According to transition-state theory on optB88-vdW//r2SCAN+rVV10, the reaction O-H* + HfCp2Cl2 → O-Hf(C5H5)Cl2* + CpH (HfCp2Cl2 = dichlorobis(cyclopentadienyl)hafnium) on O-terminated TiN(111) with 1 ML O on the sites of the next N layer and H on 1/3 of the O atoms (0.93 nm² cell, gas at 10 Pa) (remark: r2SCAN+rVV10 missed its lab check on sticking probabilities; a structure isn't fully relaxed; the path was followed in a higher electronic state; with estimated vibrations) has a log10(net TOF / s⁻¹) at 150 °C, without competing reactions of -7.7, a log10(net TOF / s⁻¹) at 250 °C, without competing reactions of -6.7, a log10(net TOF / s⁻¹) at 350 °C, without competing reactions of -6.1 and a log10(net TOF / s⁻¹) at 450 °C, without competing reactions of -5.6.
According to HSE06 on r2SCAN geometries, a Ga atom (bonded to 4 O at 1.81 to 1.89 Å) in amorphous phase of In-Ga-Zn-O with 3:2:1 cation stoichiometry (defect-free, quenched sample 1) (remark: such values missed their lab check; a learned potential made the glass) has a ⁷¹Ga quadrupole coupling C_Q (eQV_zz/h) of -14.9 MHz.
At the r2SCAN-D4//PBE0-D3(BJ) level, the gas-phase reaction SiCl4 + NH3 → SiCl3(NH2) + HCl (remark: not checked against measurements; the barrier from the reactants' complex may be much higher) shows an enthalpy of activation at 298 K (one step, relative to separated reactants) of 64.4 kJ mol⁻¹.
At the PBEsol on r2SCAN+rVV10 geometries level, rutile TiO2 with 2 Sb for Ti and 2 N for O in 8 formula units (lowest arrangement found, stress-free, space group Imm2, the ideal rutile cell's axes a ≤ b) (remark: this method missed its lab check) shows an aa component of the electronic dielectric tensor of 6.99, an ion-clamped dielectric constant along b of 6.99 and an ε∞ along c of 8.15.
According to r2SCAN-D4//PBE0-D3(BJ), the gas-phase reaction [Ti(vinyl)4]2 → 2 Ti(vinyl)4 (remark: not checked against measurements) has a ΔH_diss(298 K) of 30.1 kJ mol⁻¹.
According to B3LYP-D4/C-PCM, aqueous-phase scission of the molybdenum–oxygen bond in MoO2(OH)-OMoO2OH (a molecular model for MoO3) by NH3 (3 further explicit waters, etchant at 1 mol/L, a path on which the metal first binds the new group) (remark: this method missed its lab check; the metal has fewer neighbors than in many solids, so may react far more easily than its film; the metal may hold too few waters; ωB97M-V's barriers on metals are below measured ones; forms with a further bridge, which can be much lower, were left out) has a ΔG at 25 °C from the lower to the upper of the two points defining the ωB97M-V barrier of 83.3 kJ mol⁻¹.
According to RPBE-D3//r2SCAN+rVV10, H2S adsorbed on bare Ge(111), with adatoms and rest atoms (2×2) (coverage 0.60 per nm², reacted: split into SH (on Ge) and H (on Ge), 1 S-H bond opened) (remark: the same calculation in r2SCAN+rVV10 missed its lab check; other products may be lower) has a reactive adsorption energy from the gas (negative if exothermic) of -1.46 eV.
At the ωB97M-V/SMD//B3LYP-D4 level, the second transition state in the aqueous cleavage of the Si-H bond of Si(SiH3)(CH3)(OH)-H (a cluster model of silicon with carbon) by HF2⁻ (3 further explicit waters, etchant at 1 mol/L, associative path; at this point: Si-H breaks and H transfer) shows a Wiberg bond order (WBO) of the silicon–hydrogen bond to the leaving group of 0.40, an IAO atomic charge at the Si centre of 1.28 e and a charge of the departing H atom in the intrinsic atomic orbital basis of -0.32 e.
At the r2SCAN+rVV10 level, benzotriazole adsorbed on W(110), with half a layer of O in threefold hollows (2×1) (coverage 0.88 per nm², intact) shows a Bader charge on the adsorbate (net, positive for electron loss) of -0.33 e and an adsorbate-induced work-function shift, Δφ of -1.30 eV.
At the r2SCAN+rVV10 level, host Hf-O bond close to the interface of an amorphous HfO2 film on amorphous In2O3 (2.0 Å into the amorphous HfO2 from interface 1, total charge 0, reaction: Hf-O + H2 → Hf-H + H-O) (remark: one path at one site in one model; an end point may not be fully relaxed; the path dips below its end; the products have a lower arrangement; not checked against measurements) shows an energy of the transition state relative to the final state of 0.44 eV and a total-energy change from initial to final state of 0.94 eV.
At the HSE06 + Boltzmann transport with a constant mean free path level, Mg2Ga in P-62c (r2SCAN structure) (remark: the same calculation in r2SCAN missed its lab check) shows an apparent carrier density 1/(e·abs(⟨RH⟩)) at 295 K of 9.44 ×10²² cm⁻³ and a Hall mobility per nm of mean free path at 295 K of 0.299 cm²/(V s).
At the r2SCAN + transition-state theory with r2SCAN vibrations level, tetragonal Hf2Si in #140 (0.2 at.% excess Hf) (remark: this method missed its lab check on diffusion in compounds; a lower path may exist) shows an Ea of Hf net-transport diffusivity (not tracer) at 300 °C, ∥ c of 2.57 eV, a log10 of the mass-transport (non-tracer) diffusion coefficient of Hf along the c axis in cm²/s at 100 °C of -38.1, a log10 of the mass-transport (non-tracer) diffusion coefficient of Hf along the c axis in cm²/s at 300 °C of -26.0, a log10 of the mass-transport (non-tracer) diffusion coefficient of Hf along the c axis in cm²/s at 400 °C of -22.6, a pre-exponential factor of the net-transport (non-tracer) diffusion coefficient of Hf along the c axis of 0.0004 cm²/s and a c-axis diffusion activation volume of Hf for net transport, not tracer diffusion of 0.32 atomic volumes.
At the r2SCAN+rVV10 level, the band of the Si-H stretch of SiH bonded to two Cl and Ge (one mode per cell) at the reacting site after the step SiH2Cl2(g) → SiHCl2* + H* (at the two atoms of one dimer (bare Si and bare Ge)) on bare Si(001)-2×1 (2.4 nm² cell) (remark: the product may have lower forms) shows a wave number (harmonic) of 2213 cm^-1, a 0→1 transition wavenumber (Morse oscillator estimate) of 2132 cm^-1 and a harmonic freq. (deuterated, H → D) of 1592 cm^-1.
According to LAK on r2SCAN geometries, an O atom (bonded to 2 In and 2 Zn at 1.99 to 2.28 Å) in amorphous In-Ga-Zn oxide (In:Ga:Zn = 1:3:6) (defect-free, quenched sample 2) (remark: such values missed their lab check; a learned potential made the glass) has a ¹⁷O NMR quadrupolar coupling parameter C_Q of 1.52 MHz.
According to transition-state theory on r2SCAN+rVV10, MoCl5 adsorbed on Cu2O(100) with 5.6 bridging OH per nm² (a model of copper's native oxide) (1.43 nm² cell, gas at 10 Pa) (remark: not checked against measurements; an electron probably moves on adsorption; includes a rearrangement of the surface) has a common logarithm of the fraction of sites occupied by the intact molecule at equilibrium at 250 °C, disregarding reactions of 0.0.
According to DD-PBE0 on HSE06 geometries, a P–P defect pair (P(Si)–P(Si)) in β-Si3N4 (charge -1, spin 1/2, about C1 symmetry, nucleus: Si with 4 N at 1.73 to 1.76 Å, 2.99 Å from the atom with the most spin) (remark: this charge is never the stable one) has a spin density integrated over the atom's Voronoi cell of 0.007 electrons.
According to r2SCAN + Boltzmann transport with a constant mean free path, fluorite-type PtGa2 in Fm-3m (r2SCAN structure) (remark: not checked against measurements) has a three-axis average of the transverse orbital MR at a field-mean free path product of 100 T nm of 0.42 %, a three-axis average of the transverse orbital MR at a field-mean free path product of 1000 T nm of 15 %, an orbital contribution to the longitudinal magnetoresistance at Bλ = 100 T nm, averaged over x, y and z of 0.33 % and an orbital contribution to the longitudinal magnetoresistance at Bλ = 1000 T nm, averaged over x, y and z of 9.9 %.
At the PBE0-D3(BJ)//ωB97X-D3(BJ) level, the gas-phase dissociative electron attachment e⁻ + SbH2(NMe2) → SbH2⁻ + NMe2 (remark: not checked against measurements) shows a thermodynamic threshold (T = 0 K) of 0.63 eV.
According to LAK + Boltzmann transport, Al2O3/W(100) interface with a thin melt-quenched Al2O3 layer on bcc W (layer of 50 atoms per nm², mean of 2 samples, 161 Å² surface cell) (remark: the same calculation in r2SCAN missed its lab check; a learned potential made the layer; the bare face reconstructs in this cell) has a non-specularity 1 − p of electron scattering (0 if specular) of 0.838 and an excess resistivity × film thickness per surface, thick-film limit of 19.22 μΩ cm nm.
According to r2SCAN-D4//ωB97X-D3(BJ), the gas-phase ion-pair formation e⁻ + SiH3(NsBu2) → SiH3⁻ + NsBu2⁺ (rearranged) + e⁻ (remark: not checked against measurements) has a thermodynamic threshold (T = 0 K) of 6.69 eV.
At the r2SCAN-D4//ωB97X-D3(BJ) level, the exchange reaction TiBr4(g) + SiH2Cl2(g) → TiBr3Cl(g) + SiH2BrCl(g) (remark: not checked against measurements) shows a 298 K reaction enthalpy of 5.6 kJ mol⁻¹.
According to r2SCAN, a Co interstitial (Co(i)) in wurtzite ZnO (in the lowest form on its migration path) (remark: a rival form or path lies close; a doubtful electronic state; not checked against measurements) has a relaxation volume in charge state +2 with the Fermi level at the valence band maximum of 13.8 Å³ and a charge-state +2 relaxation volume, Fermi level pinned to the conduction band edge of 17.1 Å³.
At the HSE06-D3(BJ)//r2SCAN+rVV10 level, the reaction O-H* + MoOCl4 → O-MoOCl3* + HCl on OH-terminated amorphous Al2O3 (7.2 OH nm⁻²) (1.11 nm² cell) (remark: not checked against measurements; one patch of a glass that a learned potential made; the slab has a lower form) shows an annealed-surface reaction energy, separated reactants to separated products of -1.56 eV.
At the RPBE on r2SCAN+rVV10 geometries level, one Ti atom on free-standing monolayer h-BN with a single B vacancy, at 4% biaxial tension (remark: the same calculation in r2SCAN+rVV10 missed its lab check) shows a binding energy at the most stable site, relative to the free atom (positive = bound) of 11.28 eV, an energy of the transition state for crossing the sheet, with the free atom as zero of -10.52 eV, an energy of the lowest-energy site referenced to the adatom on the pristine sheet of -10.69 eV and an energy difference between the penetration transition state and an adatom on the pristine sheet, positive if the transition state is higher of -9.93 eV.